Calculated properties

CsTlBr3 [Pm-3m] (uniaxial strain ε = +1.5% along [110]) was studied in PBE, where its density of states within about 0.2 eV of the Fermi level equals 0.244 states/eV per atom, its energy relative to the unstrained cell equals 0.401 meV/atom and its uniaxial stress, positive in tension equals 0.235 GPa. Within r2SCAN, Sc2InHf2N5 [R-3m] (at 12 GPa) is found to have a density of states within about 0.2 eV of the Fermi level of 0.035 states/eV per atom. HfTiNb2Si4 [Pm] was studied in LAK, where its density of states within about 0.2 eV of the Fermi level equals 0.438 states/eV per atom. Co4AgCu3 [I4/mmm] (uniaxial ε_[001] = +2.4%, ε⊥ = 0) was studied in optB86b-vdW, where its density of states within about 0.2 eV of the Fermi level equals 1.054 states/eV per atom, its spin polarisation near the Fermi level equals -71.57 % and its largest spin moment on one atom equals 1.726 μB. Within AM05, Mn2OS [P-6m2] (at 10 GPa) is found to have a density of states within about 0.2 eV of the Fermi level of 0.630 states/eV per atom, a spin polarisation near the Fermi level of -50.80 % and a largest spin moment on one atom of 2.232 μB. MnFePtNi [Pmmm] was studied in r2SCAN, where its density of states within about 0.2 eV of the Fermi level equals 0.507 states/eV per atom, its mean Fermi velocity equals 4.844 10⁵ m/s, its spin polarisation near the Fermi level equals -38.35 % and its largest spin moment on one atom equals 3.832 μB. Ti2Ta2Al5Ni [P4mm] was studied in PBEsol, where its density of states within about 0.2 eV of the Fermi level equals 0.597 states/eV per atom. Within PBEsol, Ti3Nb3SnSb [R3] is found to have a density of states within about 0.2 eV of the Fermi level of 1.411 states/eV per atom. TiNbCo6 [P4/mmm] (uniaxial strain ε = +2% along [001]) was studied in PW91, where its density of states within about 0.2 eV of the Fermi level equals 1.044 states/eV per atom. Within PBE, CoNiSi [F-43m] (constrained to the PtNiSi lattice) is found to have a density of states within about 0.2 eV of the Fermi level of 1.729 states/eV per atom, a mean Fermi velocity of 1.806 10⁵ m/s, a spin polarisation near the Fermi level of -68.57 % and a largest spin moment on one atom of 1.527 μB. Within PBE, PtCoO2 [R-3m] (-0.75% biaxial strain in the (0001) plane) (remark: doubtful) is found to have a density of states within about 0.2 eV of the Fermi level of 0.214 states/eV per atom. TaSiC2 [Pmm2] was studied in rev-vdW-DF2, where its density of states within about 0.2 eV of the Fermi level equals 0.362 states/eV per atom.